Simulation summary

TaO (C2/m, No. 12); DFT (r2SCAN); magnetic moment per atom 0.00 μ_B/atom
TlCl3 (R-3c, No. 167); r²SCAN+rVV10; V/N 25.7 Å^3/atom
Sc2InS4 (Fd-3m, No. 227); DFT (r2SCAN); ρ 3.49 g cm⁻³; decomposition energy (negative if stable) 59 meV/atom; cohesive energy 4.89 eV atom⁻¹; N(EF) 0.43 per eV per atom
Ga3Al2O6(AsO4) (Pmn21); r²SCAN+rVV10; ρ 4.24 g cm⁻³; decomposition energy (negative if stable) 58 meV/atom; cohesive energy 5.32 eV atom⁻¹
Cs2Ag (P4_2/mnm, No. 136); DFT (r2SCAN); V/N 73.5 Å^3/atom
Na3La8CuNb4O24 (P-1, No. 2); the study of doping limits (r²SCAN, against HSE06's band edges); CBM energy minus n-type Fermi-level pinning energy 2.58 eV
ordered Cs0.5Rb0.5SnP(11-20) surface (P3m1, No. 156); DFT (r2SCAN); ionization potential (IP) 3.10 eV
CrCo3 (P6_3/mmc, No. 194); OFR2; E_f 0.02 eV atom⁻¹